Computed values

With HISS, we obtain for oxygen vacancy near the Al₂SiO₅/GaN(0001) interface (Al₂SiO₅/GaN interface #2 (N-polar, (000-1)), 1.1 Å on the amorphous Al₂SiO₅ side) (remark: one site in one model; a metastable level in HSE06; the same calculation in HSE06 missed its lab check) a thermodynamic charge-state transition energy (+1/0) from the valence band top of GaN of 2.19 eV.
With HSE06, we obtain for a complex of one oxygen vacancy and 2 hydrogen atoms near the interface of Al₂O₃ on GaN(0001) (Al₂O₃/GaN interface #1 (Ga-polar, (0001)), 0.8 Å on the amorphous Al₂O₃ side) (remark: one site in one model; the passivant doesn't stay bonded at the defect; a nearby site is lower; a lower state of another sort isn't counted; this method missed its lab check) a thermodynamic charge-state transition energy (+4/+2) from the valence band top of GaN of 0.77 eV.
With HSE06, we obtain for a near-interface interstitial O atom in the SiO₂-on-GaN(1-100) stack (distance to interface 1 = 0.5 Å, in a-SiO₂, CN(Si) = 2 at q = 0, CN(Si) = 2 at q = -2) (remark: one site in one model; the defect moves or rebonds away from this site; not converged with the cell's size; this method missed its lab check) a thermodynamic charge-state transition energy (0/-2) from the valence band top of GaN of 2.92 eV, an energy from the 0/-2 defect transition level up to the GaN CBM of 0.29 eV, a thermodynamic transition level ε(0/-2) relative to the valence band maximum of amorphous SiO₂ of 3.89 eV and a thermodynamic transition level (0/-2), energy below the conduction band minimum of amorphous SiO₂ of 3.59 eV.
Calculations on a SH-treated Si dangling bond (N3 back-bonded) near the Si₃N₄/GaN interface on the polar faces (Si₃N₄/GaN interface #2 (N-polar, (000-1)), 1.0 Å on the amorphous Si₃N₄ side) with HSE06 (remark: one site in one model; a metastable level; the glass itself may hold the carrier; a lower structure may be missing; the passivant also bonds to other atoms; a nearby site is lower; a lower state of another sort isn't counted; this method missed its lab check) yield a thermodynamic charge-state transition energy (+1/0) from the valence band top of GaN of 0.68 eV.